With HSE06, we obtain for a gallium vacancy adjacent to manganese at the gallium position (V_Ga–Mn_Ga) in hexagonal gallium mononitride (net spin 5 μB at charge 0 and 4 μB at charge -1) (remark: the spin is unsure; the carrier moves to other atoms on the way, and a lower barrier may exist; the carrier changes its orbital on the way; such barriers missed their lab check, and real ones can be far lower) a hole capture barrier Eb (classical, CCD, initial charge state q = -1) of 1.07 eV and a Marcus hole-capture barrier, q = -1 of 0.37 eV. With HISS, we obtain for an interstitial iridium atom (Irᵢ) in β-trisilicon tetranitride (net spin 1 μB at charge +2 and 2 μB at charge +1) (remark: the carrier changes its orbital on the way; from an extrapolated curve; such barriers missed their lab check, and real ones can be far lower) a hole capture barrier Eb (classical, CCD, initial charge state q = +1) of 0.11 eV. With DD-r2SCAN, we obtain for Hf on Si's site next to interstitial H in α-quartz SiO2 (space group P3221) (net spin 0 μB at charge +1 and 1 μB at charge 0) (remark: one charge is never the lowest (negative U); from an extrapolated curve; such barriers missed their lab check, and real ones can be far lower) a classical electron capture barrier at charge +1 from the configuration coordinate diagram of 0.46 eV. With DD-r2SCAN, we obtain for Sr on Hf's site next to interstitial H in monoclinic HfO2 (space group P21/c) (net spin 0 μB at charge +1 and 1 μB at charge 0) (remark: one charge is never the lowest (negative U); from an extrapolated curve; such barriers missed their lab check, and real ones can be far lower) a classical electron capture barrier at charge +1 from the configuration coordinate diagram of 0.06 eV and a Marcus barrier for electron capture in charge state +1 of 0.16 eV. Calculations on nitrogen at the oxygen position (N_O) in indium gallium zinc oxide (space group P2/m) (with its cations ordered, on the O site with 3 In + 1 Zn neighbours at a mean 2.12 Å, net spin 1 μB at charge +4 and 2 μB at charge +3, in a metastable form at charge +3) with HSE06 (remark: it has rearranged away from the named sites; one charge is never the lowest (negative U); an unsure charge correction; such barriers missed their lab check, and real ones can be far lower) yield a hole capture barrier Eb (classical, CCD, initial charge state q = +3) of 0.51 eV. Calculations on iron at a substitutional site (Fe_Si) in diamond cubic elemental silicon (net spin 4 μB at charge 0 and 5 μB at charge -1) with HSE06 (remark: the spin is unsure; the carrier changes its orbital on the way; such barriers missed their lab check, and real ones can be far lower) yield a classical electron capture barrier at charge 0 from the configuration coordinate diagram of 1.44 eV, a Marcus barrier for electron capture in charge state 0 of 1.35 eV and a Marcus hole-capture barrier, q = -1 of 0.30 eV. With r2SCAN, we obtain for molybdenum at the silicon position (Mo_Si) in 4H-carborundum (on the quasi-cubic site of Si, net spin 0 μB at charge +2 and 1 μB at charge +1) (remark: such barriers missed their lab check, and real ones can be far lower) a hole capture barrier Eb (classical, CCD, initial charge state q = +1) of 0.00 eV and a Marcus hole-capture barrier, q = +1 of 0.00 eV. With DD-r2SCAN, we obtain for an oxygen vacancy adjacent to an oxygen vacancy (V_O–V_O) in β-gallium sesquioxide (on the O site with 3 Ga neighbours at a mean 1.91 Å and the O site with 3 Ga neighbours at a mean 1.87 Å, net spin 1 μB at charge +1 and 0 μB at charge 0, in a metastable form at charge 0) (remark: one charge is never the lowest (negative U); one vibration describes it poorly; such barriers missed their lab check, and real ones can be far lower) a classical electron capture barrier at charge +1 from the configuration coordinate diagram of 0.02 eV and a Marcus barrier for electron capture in charge state +1 of 0.00 eV. Calculations on phosphorus at the oxygen position (P_O) in α-aluminum(III) oxide (net spin 0 μB at charge +5 and 1 μB at charge +4) with r2SCAN (remark: it has rearranged away from the named sites; an unsure charge correction; such barriers missed their lab check, and real ones can be far lower) yield a hole capture barrier Eb (classical, CCD, initial charge state q = +4) of 0.00 eV and a Marcus hole-capture barrier, q = +4 of 0.00 eV. Calculations on the vacancy adjacent to bismuth at a substitutional site (V_Ge–Bi_Ge) in diamond-cubic germanium (net spin 1 μB at charge -2 and 0 μB at charge -3) with r2SCAN (remark: depends on the cell's size; one charge would lose its carrier to a band; such barriers missed their lab check, and real ones can be far lower) yield a classical electron capture barrier at charge -2 from the configuration coordinate diagram of 0.02 eV, a Marcus barrier for electron capture in charge state -2 of 0.02 eV and a Marcus hole-capture barrier, q = -3 of 1.74 eV. Calculations on mercury at the zirconium position (Hg_Zr) in monoclinic zirconium(IV) oxide (space group P2₁/c) (net spin 1 μB at charge -3 and 0 μB at charge -4) with r2SCAN (remark: one charge is never the lowest (negative U); it has rearranged away from the named sites; the host also self-traps holes; such barriers missed their lab check, and real ones can be far lower) yield a hole capture barrier Eb (classical, CCD, initial charge state q = -4) of 1.08 eV and a Marcus hole-capture barrier, q = -4 of 0.52 eV. With HISS, we obtain for a vacancy of O in hexagonal La2O3 (space group P-3m1) (on the O site with 4 La neighbours at a mean 2.39 Å, net spin 0 μB at charge +2 and 1 μB at charge +1, in a metastable form at charge +1) (remark: from an extrapolated curve; such barriers missed their lab check, and real ones can be far lower) a classical electron capture barrier at charge +2 from the configuration coordinate diagram of 0.03 eV. Calculations on an aluminum vacancy adjacent to yttrium at the aluminum position (V_Al–Y_Al) in wurtzite aluminium nitride (net spin 1 μB at charge -2 and 0 μB at charge -3, in a metastable form at charge -3) with DD-r2SCAN (remark: from an extrapolated curve; such barriers missed their lab check, and real ones can be far lower) yield a hole capture barrier Eb (classical, CCD, initial charge state q = -3) of 2.07 eV. With r2SCAN, we obtain for an interstitial hydrogen atom (Hᵢ) in hafnium(IV) silicate (space group I4₁/amd) (net spin 1 μB at charge 0 and 0 μB at charge -1) (remark: one charge is never the lowest (negative U); one vibration describes it poorly; such barriers missed their lab check, and real ones can be far lower) a classical electron capture barrier at charge 0 from the configuration coordinate diagram of 0.11 eV, a Marcus barrier for electron capture in charge state 0 of 0.20 eV, a hole capture barrier Eb (classical, CCD, initial charge state q = -1) of 0.20 eV and a Marcus hole-capture barrier, q = -1 of 0.03 eV. Calculations on oxygen at the phosphorus position (O_P) in zinc blende gallium monophosphide (net spin 0 μB at charge +1 and 1 μB at charge 0) with HISS (remark: this level is far from its measurements; such barriers missed their lab check, and real ones can be far lower) yield a hole capture barrier Eb (classical, CCD, initial charge state q = 0) of 0.75 eV and a Marcus hole-capture barrier, q = 0 of 0.83 eV.